First-principles data

Si₄P₂S₅ in P4₂/mcm, no. 132
functional: DFT-r2SCAN
theoretical density: 1.31 g cm⁻³
decomposition energy (negative if stable): 22 meV atom⁻¹
E_coh per atom: 4.21 eV/atom

Te₄O₉ in R3̄, no. 148
functional: r2SCAN+rVV10
theoretical density: 5.99 g cm⁻³
decomposition energy (negative if stable): -5 meV atom⁻¹
E_coh per atom: 3.83 eV/atom
experiment: density = 5.9 g/cm³ (single crystal)

Sc₃Ni₇B₂ in Cmmm, no. 65
functional: DFT-r2SCAN
theoretical density: 6.54 g cm⁻³
decomposition energy (negative if stable): 62 meV atom⁻¹
E_coh per atom: 5.24 eV/atom
density of states at the Fermi energy: 0.40 per eV per atom

La₂Hf₃NTe₂ in I4/mmm, no. 139
functional: DFT-r2SCAN
theoretical density: 9.04 g cm⁻³
E_coh per atom: 5.82 eV/atom
density of states at the Fermi energy: 0.449 per eV per atom

Li2Sc6Sb3Te6 in C2/m
functional: DFT-r2SCAN
theoretical density: 5.10 g cm⁻³
decomposition energy (negative if stable): 30 meV atom⁻¹
E_coh per atom: 4.12 eV/atom
density of states at the Fermi energy: 0.14 per eV per atom

CaO₂ (calcium peroxide) in Pa3̄, no. 205
functional: DFT-r2SCAN
theoretical density: 3.02 g cm⁻³
decomposition energy (negative if stable): 67 meV atom⁻¹
E_coh per atom: 4.68 eV/atom
experiment: CaO2 (I4/mmm): density = 3.23 g/cm³

Li₂CaHf₂N₄ in R3̄m, no. 166
functional: DFT-r2SCAN
theoretical density: 7.65 g cm⁻³
decomposition energy (negative if stable): 0 meV atom⁻¹
E_coh per atom: 5.71 eV/atom

MgSc₂Te₄ in R3̄m, no. 166
functional: r2SCAN+rVV10
theoretical density: 5.12 g cm⁻³
E_coh per atom: 4.16 eV/atom

Ba₃GeO in Cmcm, no. 63
functional: DFT-PBEsol
theoretical density: 5.63 g cm⁻³
decomposition energy (negative if stable): 129 meV atom⁻¹
density of states at the Fermi energy: 0.35 per eV per atom

Sc4HfSiO4(AsO4)4 in Imma
functional: DFT-r2SCAN
theoretical density: 4.90 g cm⁻³
decomposition energy (negative if stable): 9 meV atom⁻¹
E_coh per atom: 5.84 eV/atom

Sc₇ZrV₇O₂₉(CO₃) in Cm, no. 8
functional: DFT-HSE06
theoretical density: 3.83 g cm⁻³

HfTi₂VO₆ in R3, no. 146
functional: DFT-r2SCAN
theoretical density: 6.36 g cm⁻³
decomposition energy (negative if stable): 76 meV atom⁻¹
E_coh per atom: 6.86 eV/atom
density of states at the Fermi energy: 0.08 per eV per atom

CsSc₂Sb₂ in I4/mmm, no. 139
functional: r2SCAN+rVV10
theoretical density: 4.24 g cm⁻³
decomposition energy (negative if stable): 80 meV atom⁻¹
E_coh per atom: 3.84 eV/atom
density of states at the Fermi energy: 0.29 per eV per atom

BaLaMgAsO₆ in P4₂/mmc, no. 131
functional: DFT-r2SCAN
theoretical density: 6.54 g cm⁻³
E_coh per atom: 5.51 eV/atom

NiIrGa₂ in Fm3̄m, no. 225
functional: r2SCAN+rVV10
theoretical density: 12.48 g cm⁻³
decomposition energy (negative if stable): 71 meV atom⁻¹
E_coh per atom: 5.01 eV/atom
density of states at the Fermi energy: 0.55 per eV per atom

Ta₃AuC₂ in P6₃/mmc, no. 194
functional: DFT-PBEsol
theoretical density: 15.78 g cm⁻³
decomposition energy (negative if stable): 38 meV atom⁻¹
density of states at the Fermi energy: 0.35 per eV per atom

SbAsO₄ in P2₁/m, no. 11
functional: DFT-r2SCAN
theoretical density: 4.72 g cm⁻³
decomposition energy (negative if stable): 21 meV atom⁻¹
E_coh per atom: 4.17 eV/atom

Li₂Al₂SeS₃ in C2, no. 5
functional: DFT-r2SCAN
theoretical density: 2.45 g cm⁻³
decomposition energy (negative if stable): 5 meV atom⁻¹
E_coh per atom: 4.13 eV/atom

Ba₇CuBi₂ in Cmc2₁, no. 36
functional: r2SCAN+rVV10
theoretical density: 5.19 g cm⁻³
E_coh per atom: 3.05 eV/atom
density of states at the Fermi energy: 0.55 per eV per atom

GdSb8(BF4)7F36 in Pm
functional: r2SCAN+rVV10
theoretical density: 3.90 g cm⁻³
decomposition energy (negative if stable): 62 meV atom⁻¹
E_coh per atom: 4.28 eV/atom

AlNbSe₂I₅ in C2/m, no. 12
functional: r2SCAN+rVV10
theoretical density: 4.77 g cm⁻³
E_coh per atom: 3.26 eV/atom

W3Te2Se4 in Cm
functional: r2SCAN+rVV10
theoretical density: 9.18 g cm⁻³
E_coh per atom: 4.98 eV/atom

ScInAl₂O₆ in P3̄m1, no. 164
functional: DFT-r2SCAN
theoretical density: 4.86 g cm⁻³
decomposition energy (negative if stable): 29 meV atom⁻¹
E_coh per atom: 6.11 eV/atom

InAlSe₃ in Cc, no. 9
functional: DFT-r2SCAN
theoretical density: 4.63 g cm⁻³
decomposition energy (negative if stable): -13 meV atom⁻¹
E_coh per atom: 3.58 eV/atom